First-principles data

Calculations on In₂AlAs₃ (I4̄m2, tetragonal) with HSE06 yield a calculated bandgap energy of 1.1 eV.